DFT results

1. methylated amorphous SiO2 with 2.8 Si-CH3/nm² and 1.4 OH/nm² (model of SiOCH), dichlorodimethylsilane adsorbed, surface cell area 1.45 nm²: transition-state theory on r2SCAN+rVV10 (remark: not checked against measurements; one patch of a glass that a learned potential made; the slab may have a lower form) Arrhenius desorption activation energy of the intact molecule at 250 °C 0.48 eV, log10 A (s⁻¹), molecular desorption, 250 °C 16.4, common logarithm of k_des in s⁻¹ for the molecularly adsorbed species leaving intact at 150 °C 10.6, common logarithm of k_des in s⁻¹ for the molecularly adsorbed species leaving intact at 250 °C 11.7, common logarithm of k_des in s⁻¹ for the molecularly adsorbed species leaving intact at 350 °C 12.5, common logarithm of k_des in s⁻¹ for the molecularly adsorbed species leaving intact at 450 °C 13.0
2. CH3CH2CH2CH3 adsorbed on the Co(0001) surface: optB88-vdW//rev-vdW-DF2 (remark: the same calculation in rev-vdW-DF2 missed its lab check) adsorption energy E_ads (negative = bound) -0.55 eV, E_form using CH4 gas and H2 gas as references 1.41 eV
3. amorphous oxide of In and Ga in the atomic ratio 1:1, O atom (bonded to 1 In and 2 Ga; 3.51 Å from the defect) at an O vacancy holding one H (charge -1; as H on metal; the missing O was bonded to 1 In and 2 Ga; nearest metals In at 1.5 Å, Ga at 1.7 Å, Ga at 2.7 Å, Ga at 3.5 Å and In at 3.7 Å): LAK on r2SCAN geometries (remark: such values missed their lab check; a learned potential made the glass; metals trap two of the electrons, and in HSE06 such forms are almost never as stable as charge +1) ¹⁷O quadrupole coupling constant (C_Q) 4.17 MHz
4. gaseous BrO2⁺, cation of: bromine dioxide: ωB97M-V//ωB97X-D3(BJ) (remark: spin-contaminated) spin multiplicity of the ground state 1
5. Cu adatom on the (331) surface of fcc Cu, bulk-terminated surface: PBEsol (remark: not checked against measurements) E_f (relative to bulk) 0.35 eV
6. Mg replacing Al at the 180° (10-10) DW in wurtzite-phase AlN, zigzag polarity inversion boundary (IDB*), +4% biaxial strain normal to [0001], defect charge -1 e, one defect for every 94 Å² of boundary, boundary forced to advance as a plane: r2SCAN on r2SCAN+rVV10 geometries (remark: not checked against measurements) activation energy for motion of an equal area of pristine domain wall 2.039 eV
7. EtOH adsorbed on Si0.5Ge0.5(100)-(2×1), with one Cl on each dimer atom, coverage 0.82 × 10¹⁴ cm⁻², molecular state: HSE06-D3//r2SCAN+rVV10 (remark: not checked against measurements; one random arrangement of the alloy) adsorption energy (negative if bound) -0.31 eV
8. gas-phase dissociative ionization e⁻ + GeH3(OMe) → GeH3⁺ + OCH3 + 2 e⁻: ωB97M-V//ωB97X-D3(BJ) (remark: not checked against measurements) Eth (thermochemical, 0 K) 11.53 eV
9. interstitial Ga in amorphous In2O3, EF at midgap: r2SCAN+rVV10 on r2SCAN geometries (remark: not checked against measurements; a learned potential made the glass) ground-state charge state 3 e
10. HI* + Br* → HBr* + I* on W(110): r2SCAN+rVV10//rev-vdW-DF2 (remark: the same calculation in rev-vdW-DF2 missed its lab check) ETS − EIS, with the reactants adsorbed separately as the initial state 0.23 eV
11. one Ca atom on free-standing monolayer h-BN with a four-atom hole (one B and its three neighbours): RPBE on r2SCAN+rVV10 geometries (remark: the same calculation in r2SCAN+rVV10 missed its lab check) binding strength at the deepest site, measured from the isolated atom (positive if bound) 0.64 eV, energy of the transition state for crossing the sheet, with the free atom as zero -0.09 eV, relative energy of the deepest site (zero: adatom on pristine sheet) -0.74 eV, transition-state energy for passing through the sheet, relative to an adatom on the pristine sheet -0.18 eV
12. reaction Ru(tmm)* → Ru* + tmm* on Ru/Si-terminated CsCl-type RuSi(110), tmm: trimethylenemethane: rev-vdW-DF2 dTS(Ru-C), breaking bond 2.92 Å, imaginary frequency of the transition state (magnitude, rigid slab) 73 cm⁻¹, net Bader charge of the adsorbate at the transition state -1.53 e, zero-point energy correction to the forward activation energy -0.06 eV